compound, system, functional, remark, minimum E_seg with respect to an equivalent bulk RuAl site (negative if bound) [eV]
substitutional Al on Ru sites at the Σ3 (111)[1-10] STGB in CsCl-structured RuAl, areal solute density 1.62 atoms/nm², DFT-r2SCAN, not checked against measurements, -0.40